Simulation summary

compound; space group; system; functional; remark; result
CrPdOSe; Pm, #6; +1.5% uniaxial strain along [100]; DFT (LDA); -; "density of states within about 0.4 eV of the Fermi level 0.668 states/eV per atom; largest spin moment on one atom 1.977 μB; energy relative to the unstrained cell 0.977 meV/atom; uniaxial stress, positive in tension 1.669 GPa"
CuMnSb; I-4m2; -; rev-vdW-DF2; doubtful: the average over energy may be far from the value at the Fermi level itself, and can even change the other way; density of states within about 0.4 eV of the Fermi level 0.423 states/eV per atom
NaPb5; P-421m; on the lattice of NaSn5; DFT-r2SCAN; -; density of states within about 0.4 eV of the Fermi level 0.450 states/eV per atom
Ag5LiF6; P-3m1; on the lattice of Na5LiF6; PW91; doubtful; density of states within about 0.4 eV of the Fermi level 0.113 states/eV per atom
CoNi3Si8; Cmmm; +4.5% uniaxial strain along [010]; DFT-PBE; -; density of states within about 0.4 eV of the Fermi level 0.214 states/eV per atom
B2 AuZn; Pm-3m; -; AM05; -; density of states within about 0.4 eV of the Fermi level 0.241 states/eV per atom
TaWSe4; Pmmn; -; DFT-PBEsol; doubtful; density of states within about 0.4 eV of the Fermi level 0.448 states/eV per atom
Ti3Cr3C2N4; P3m1, #156; -; TPSS; doubtful; "density of states within about 0.4 eV of the Fermi level 0.397 states/eV per atom; largest spin moment on one atom 2.033 μB"
K3NaCu4Mo4N8; I-4m2; at 1.5 GPa; DFT-PBE; -; density of states within about 0.4 eV of the Fermi level 0.555 states/eV per atom
InSb5Al2N8; I-4m2, #119; on the lattice of InGa5Al2N8; DFT-r2SCAN; -; density of states within about 0.4 eV of the Fermi level 0.276 states/eV per atom
WTi2VS8; Cmm2; +1.2% biaxial strain in the (001) plane; TPSS; -; density of states within about 0.4 eV of the Fermi level 0.615 states/eV per atom
Hf3Si3N8; R-3m, #166; on the lattice of Ge3Si3N8; DFT-PBE; -; density of states within about 0.4 eV of the Fermi level 0.054 states/eV per atom
Pt2HgSe3; P-3m1, #164; -; DFT-PBEsol; -; density of states within about 0.4 eV of the Fermi level 0.177 states/eV per atom
Mo2CuNiAl8; P4/mmm; -; DFT-PBEsol; -; density of states within about 0.4 eV of the Fermi level 0.195 states/eV per atom
beta-copper pyrophosphate; -; -; DFT (LDA); -; "density of states within about 0.4 eV of the Fermi level 0.265 states/eV per atom; spin polarisation near the Fermi level -10.32 %; largest spin moment on one atom 0.514 μB"
ZrTa3Nb4N8; P3m1, #156; +1% biaxial strain in the (0001) plane; DFT-PBE; -; "density of states within about 0.4 eV of the Fermi level 0.250 states/eV per atom; energy relative to the unstrained cell 4.480 meV/atom; mean in-plane stress, positive in tension 6.756 GPa"
Sb4AlGaN3P3; P3m1, #156; on the lattice of In4AlGaN3P3; PW91; -; density of states within about 0.4 eV of the Fermi level 0.294 states/eV per atom
SnMoSe4; P-3m1, #164; -; PBE+D3(BJ); -; density of states within about 0.4 eV of the Fermi level 0.276 states/eV per atom
HfZr3Nb2N6; P3m1, #156; +1% biaxial strain in the (0001) plane; DFT-PBE; -; density of states within about 0.4 eV of the Fermi level 0.373 states/eV per atom
CrRh2O4; Fd-3m, #227; -; DFT (LDA); doubtful; density of states within about 0.4 eV of the Fermi level 0.847 states/eV per atom
CoCdO3; Pnma, #62; -; LAK; -; "density of states within about 0.4 eV of the Fermi level 0.413 states/eV per atom; largest spin moment on one atom 2.373 μB"
NbPCl; P-6m2, #187; -; vdW-DF-C09; -; density of states within about 0.4 eV of the Fermi level 0.651 states/eV per atom
Ru6MoSi6; P6/mmm, #191; -; DFT-PBE; -; density of states within about 0.4 eV of the Fermi level 0.696 states/eV per atom
W2GeSiO8; C2/m, #12; -; DFT-PBEsol; -; density of states within about 0.4 eV of the Fermi level 0.283 states/eV per atom